r²SCAN+rVV10 run on clean Ru(0001), reaction C4H9S* → C4H9* + S* at a full inhibitor layer of butanethiol (bound by BuSH → C4H9S* + ½ H2; 5.7 per nm²), in-plane cell area 1.57 nm² finished: d_TS(S–C) of the bond cleaved in the reaction = 2.33 Å, minimum possible magnitude of the transition state's imaginary frequency = 288 cm^-1, zero-point vibrational energy correction to the reaction barrier = -0.06 eV
r²SCAN + spin-orbit coupling + Boltzmann transport with a constant mean free path run on SrPb3 (space group Pm-3m, cubic), r2SCAN lattice parameters and atomic positions (remark: the same calculation in r2SCAN missed its lab check; the lattice has imaginary phonons at 295 K in one or more functionals) finished: ordinary low-field Hall coefficient R_H at 295 K (negative for electrons) = -20.4 ×10⁻¹⁰ m³/C
r²SCAN ΔSCF on r²SCAN+rVV10 geometries run on AlN(0001) with NH2 (θ = 3/4) and NH3 (θ = 1/4) coadsorbed on separate top-layer Al atoms, Cl atom (bonded to Al of the surface; accepting 4 H bonds from N) of reacted SiCl4 (split into Cl3H2NSi (with NH2 from the slab, with no bond to the surface) and Cl (on Al)), coverage 1.00 × 10¹⁴ cm⁻² (remark: its lab check passed, but had no case like this; the slab has an unscreened polarization field; the slab's own field lowers the top's lines by roughly 0.55 eV against the substrate's; other products may be lower) finished: Cl 2p3/2 core ionization energy (relative to the vacuum level of the surface with no adsorbate, calibrated using one experimental peak) = 202.95 eV
optB88-vdW//r²SCAN+rVV10 run on a-Si3N4 with 4.3 NH2/nm² and 4.3 NH/nm², reaction butanal → C4H8O* (in which the surface's Si-N bond parts), in-plane cell area 1.16 nm² (remark: not checked against measurements; its edge-sharing tetrahedra may be unusually reactive; one patch of a glass that a learned potential made; the slab has a lower form) finished: ΔE_rxn (separated reactants → adsorbed products) = -1.55 eV
a collision-limit estimate on ωB97M-V//PBE0-D3(BJ) run on gas-phase reaction Si(vinyl)(OMe)3 → Si(OMe)3 + vinyl (remark: not checked against measurements) finished: log10 k_∞ (s⁻¹), upper bound, 200 °C = -29.7, log10 k_∞ (s⁻¹), upper bound, 300 °C = -21.1, log10 k_∞ (s⁻¹), upper bound, 400 °C = -15.1
rev-vdW-DF2//r²SCAN+rVV10 run on clean W(110), reaction SiH3(NSi2H6) → SiH2(NSi2H6)* + H* at a full inhibitor layer of aniline (bound by aniline → C6H6N* + ½ H2; 2.0 per nm²), less one molecule per cell,, in-plane cell area 1.48 nm² (remark: not checked against measurements) finished: E_TS relative to the separated reactants = -5.46 eV, E_TS − E_IS, with the adsorbed state as initial state (IS) = 0.01 eV, change in transition-state energy due to the inhibitor (inhibited − uninhibited, most favorable site on each) = 0.53 eV, ΔE_rxn (separated reactants → adsorbed products) = -5.80 eV
r²SCAN+rVV10//rev-vdW-DF2 run on the reaction H2O* + O* → 2 OH* on Ni/Si-terminated NiSi(111) (remark: not checked against measurements) finished: energy of reaction with all species adsorbed separately = -0.93 eV
r²SCAN-D4/SMD//B3LYP-D4 run on the aqueous oxidation of the Ge-Si bond of Ge(OSiH3)3-SiH3 (a cluster model of SiGe under its native oxide) by HO2⁻, 3 further explicit waters, etchant at 1 mol/L, multistep oxidation (remark: this method missed its lab check; another path, with a much lower barrier, may be taken instead; ωB97M-V's barriers for Ge and SiGe are far above those from measured etch rates) finished: Gibbs free energy barrier at 25 °C (largest rise from the reactants or any preceding minimum) = 27.3 kJ/mol, decadic logarithm of the Eyring–Polanyi rate per bond in s⁻¹ at 25 °C with etchant at 1 mol dm⁻³ = 8.0